Simulation summary

We ran DFT (r2SCAN) on the (110) facet of cubic Fe3Ge (Pm-3m, #221) (2 Fe termination above FeGe) and found that its WF is 4.00 eV.
When the vacancy-nitrogen pair (V_O–N_O) in α-quartz germanium dioxide is calculated with PBE0 (remark: N_O–v_O(0) has rearranged away from the named sites), the pair binding energy for N_O^{×} + V_O^{×} → (N_O-V_O)^{×} (positive if bound) is 1.25 eV.
When aluminum on the niobium site (Al_Nb) in monoclinic Sr4AlNbO8 (P21/c, #14) is calculated with hybrid DFT (HSE06), the (2-/0) defect level above the top of the valence band is 1.63 eV and the (2-/0) defect level below the bottom of the conduction band is 2.98 eV.
We ran DD-RSH-CAM on a silicon atom occupying a phosphorus lattice site (Si_P) in hexagonal calcium monophosphide (P-62m, #189) (crystallographic site 2e, x/a = 0, y/b = 0, z/c = 0.3) and found that its (0/1+) defect level above the top of the valence band is 0.29 eV, its donor ionization energy (0/1+) is 0.88 eV, its acceptor ionization energy (1-/0) is 0.72 eV and its (1-/0) defect level below the bottom of the conduction band is 0.45 eV.